Computed values

ZnPdZr (Immm) by r2SCAN -> unscreened free-carrier plasma energy ħω_p 4.60 eV, unscreened plasma energy (minimum over polarisation directions) 3.96 eV, lowest volume plasmon energy Ep 13.45 eV, Q_LSP (−ε′/ε″) at 633 nm 0.28, percentage of solar radiation absorbed by an opaque slab 39 %, daylight transmittance of a 10 nm film 20 %
CrGeIrO6 (P42nm) by r2SCAN+U -> shear modulus 127 GPa, E 326 GPa, Poisson coefficient 0.28, D_calc 7.65 g cm⁻³, bulk modulus 248 GPa, universal anisotropic index 1.6
AlTiSi (Cmcm) by r2SCAN -> density of states at the Fermi energy 0.37 per eV per atom
Sm2Na3SbTe6 (C2/m) by r2SCAN+rVV10 -> nearest-neighbour bond length d(Sb–Te) 3.07 angstrom, nearest-neighbour bond length d(Sm–Te) 3.13 angstrom, nearest-neighbour bond length d(Na–Te) 3.20 angstrom